{"compound": "FeC2N2Te2", "space_group": "C2/m, monoclinic", "system": "sheet, 2 ML", "method": "LDA", "remark": "doubtful", "ionization energy [eV]": 4.6}